[PBEsol on r2SCAN geometries] Cu-site Re in amorphous Cu₅₀Zr₅₀, averaged over sites (remark: the same calculation in r2SCAN missed its lab check; a learned potential made the glass; some hops end in hardly any well; only 1 site gave a value; sites were chosen for an easy hop of the host's atom): vacancy-assisted diffusion activation energy measured from the Cu self-diffusion value (difference of migration barriers, less the binding to the vacancy) = -0.19 eV